DFT results

Nickel on the silver site in Mg4Pt2Ag (R-3m) (site fraction 1/4) was studied in r2SCAN+rVV10, where its substitution energy equals 0.45 eV.